DFT results

At the DFT (r2SCAN) level, TaFe4Pd in F-43m shows a lowest optical phonon frequency at Γ (imaginary shown as negative) of 131.9 1/cm.

According to DFT (PBEsol), SrMgLa2 in Pmm2, #25 has an electronic DOS in a window of about ±0.2 eV centered on the Fermi energy of 1.176 states/eV per atom, an average band velocity magnitude at EF of 2.744 10⁵ m/s, a Hill shear modulus of 10.92 GPa, a Hill-averaged Young's modulus of 28.20 GPa, a direction-averaged Drude plasma frequency of 3.134 eV and an orientation-averaged ρλ product of 16.61 10⁻¹⁶ Ω m².

According to BEEF-vdW, Mg2RhIn3 in R-3m, #166 has an electronic DOS in a window of about ±0.4 eV centered on the Fermi energy of 0.422 states/eV per atom.

At the DFT (r2SCAN) level, SnGe4C7 in P3m1 shows an electronic DOS in a window of about ±0.4 eV centered on the Fermi energy of 0.164 states/eV per atom.

At the PBEsol+U level, Na2PtO2 in P-3m1, #164 (remark: without LO-TO splitting) shows a top zone-centre optical mode of 398 1/cm.

According to hybrid DFT (HSE06), Cs3TaS4 in I-43m, #217 (remark: without LO-TO splitting) has a top zone-centre optical mode of 432 1/cm.

According to r2SCAN+D3(BJ), VP2 in C2/m (-0.8% uniaxial strain along [001]) has an electronic DOS in a window of about ±0.2 eV centered on the Fermi energy of 0.125 states/eV per atom, an E(ε) − E(0) of 0.885 meV atom⁻¹ and an axial stress under uniaxial loading (tensile positive) of -2.729 GPa.

At the MACE-MPA-0 (machine-learned potential) level, NbPt4 in I4/m, #87 shows a lowest optical phonon frequency at Γ (imaginary shown as negative) of 86.63 1/cm.

According to DFT (PBEsol), LaZnCd in P63/mmc has a mean atomic volume of 23.4 Å^3/atom.

According to MACE-MPA-0 (machine-learned potential), MgZn2Hg2Te5 in Imm2 has a lowest optical phonon frequency at Γ (imaginary shown as negative) of 22.54 1/cm.

According to DFT (PBEsol), Cu2HgPbSSe3 in Cm, #8 has a lowest optical phonon frequency at Γ (imaginary shown as negative) of 40.47 1/cm.

According to PBEsol+DMFT, BaPbMo2O6 in Fm-3m, #225 has a maximum PM-phase persistent d-shell moment of 0.555 μB, a largest equal-time local magnetic moment of any d shell of 1.792 μB and a mass enhancement m*/m of 1.563.